Calculated properties

Within TM, the neutral Hg_S defect in Cd2HgSTe2 (space group I-4m2) (supercell size: 30 atoms) (remark: doubtful) is found to have a net spin magnetic moment per cell of 0.138 Bohr magnetons and a largest atomic spin magnetic moment of 0.012 Bohr magnetons. Within DFT (r2SCAN), a (110)-oriented surface of ZrRuRhGa intermetallic (space group F-43m) (4.4 Å thick layer) is found to have a mean nearest-neighbor separation of 2.576 Å, a z_max − z_min of the slab's atomic positions of 2.389 Å and a smallest interatomic separation of 2.542 Å. A (110)-oriented surface of Ta2W3 intermetallic (space group P4/mmm) (9.0 Å thick layer) was studied in optB88-vdW (remark: doubtful: it includes the strain energy of another functional's geometry), where its surface energy equals 3.14 J m-2. The Co_Fe defect in uranium iron arsenide UFeAs2 (space group P4/nmm) (doped with 25% cobalt) was studied in DFT (PBEsol) (remark: doubtful), where its length of lattice vector a equals 3.944 Å, its unit cell dimension c equals 8.582 Å, its ⟨d⟩ from the doped site to its 4 NNs equals 2.389 Å and its per-atom volume change ΔV/V_0 equals 0.735 %. Within DFT-LDA, Ga6PSb2As3 (space group P1) (remark: doubtful: it includes the strain energy of another functional's geometry) is found to have an energy of mixing ΔE_mix (reference states: Ga6PAs5 and Ga6PSb5, both in space group C2) of 14.00 meV per atom. The Bi_Ge defect (site 1 of 3) in zirconium titanium nickel germanide ZrTiNi2Ge4 (space group P4mm) (substitution level 1/16) was studied in PET-OMAD-S (machine-learned potential), where its substitutional energy equals 1.50 eV. Rb3AsS4 (space group I-43m) was studied in TASK, where its electron band mass equals 1.23 m_0. WHfTeS3 (space group Cm) was studied in DFT-LDA, where its density of electronic states g(E) within roughly 0.4 eV on either side of the Fermi level equals 0.508 states/eV per atom.